{"formula": "rearranged form of amorphous SiO2 with free OH, then modified (added HF: 0.7 per nm²)", "case": "recoil ejection of SiF(OH) from the surface, kick along the outward normal to the group SiF(OH) as a whole, which has 2 Si-O bonds to the surface and whose Si lies 1.39 Å below the highest atom, 1.45 nm² cell at 0 K", "xc": "r2SCAN", "remark": "a learned potential made the glass", "mean partial charge from Bader analysis on the oxygen attached to it before momentum transfer [e]": -1.61}